Computed values

Within HSE06 hybrid DFT, trigonal Sc2InAl3N6 (space group P3m1) is found to have a calculated smallest direct gap of 3.250 eV.

tetragonal KAgC2 (space group P4/mmm) (under biaxial strain of -1.5% in the (110) plane) was studied in HISS, where its calculated smallest direct gap equals 3.927 eV, its total energy per atom referenced to zero strain equals 5.797 meV atom⁻¹ and its avg. in-plane stress (+ = tension) equals -2.646 GPa.

hexagonal Nb4WC2N3 (space group P-6m2) was studied in r²SCAN+SOC, where its cell volume per atom equals 10.9 Å^3/atom.

Within r2SCAN meta-GGA, trigonal Cd3Hg2Zn3S8 (space group P3m1) (remark: without LO-TO splitting) is found to have a highest optical phonon frequency at Γ of 335 1/cm.

Within r2SCAN meta-GGA, BeCu2SnSeS3 (space group P1) (at 10 GPa) is found to have a softest optical mode frequency at q = 0 (negative if unstable) of 65.14 1/cm.

monoclinic BaCaAu2P2 (space group C2/m) was studied in r2SCAN meta-GGA, where its near-Fermi-level density of states (DOS, window half-width ≈ 0.4 eV) equals 0.140 states/eV per atom and its highest Γ-point phonon frequency of the simulation cell equals 299.8 1/cm.

Within DFT (PBEsol), rhombohedral Ti6WO12 (space group R-3) (remark: without LO-TO splitting) is found to have a highest optical phonon frequency at Γ of 615 1/cm.

Within HSE06 hybrid DFT, RbTe (space group Pbam) (on the lattice of CsTe) is found to have a calculated smallest direct gap of 1.644 eV.